First-principles data

[r²SCAN+rVV10 on rescaled r²SCAN geometries] V2AlC (space group P63/mmc), O trapped at a vacancy of V (remark: not checked against measurements): log10 of the vacancies per host atom needed to trap half of the O (100 °C) = -5.7, log10 of the vacancies per host atom needed to trap half of the O (400 °C) = -3.4, log10 of the vacancies per host atom needed to trap half of the O (800 °C) = -2.4